First-principles data

- corundum (Al2O3), technetium incorporated on the aluminum sublattice, charge +3, spin 1/2, about C1 symmetry, nucleus: Al with 6 O at 1.84 to 1.95 Å, 3.35 Å from the atom with the most spin: DFT-HSE06 (remark: the isotropic part lacks core polarization) isotropic ²⁷Al hyperfine coupling a 8.09 MHz, axial ²⁷Al hyperfine coupling b (A∥ = a + 2b) 1.53 MHz
- wurtzite AlN, magnesium incorporated on the aluminum sublattice paired with calcium incorporated on the aluminum sublattice, charge -1, spin 1/2, about Cs symmetry, nucleus: Al with 4 N at 1.88 to 1.90 Å, 3.22 Å from the atom with the most spin: PBEsol on HSE06 geometries (remark: the isotropic part lacks core polarization) isotropic ²⁷Al hyperfine coupling a 1.30 MHz, axial ²⁷Al hyperfine coupling b (A∥ = a + 2b) 0.57 MHz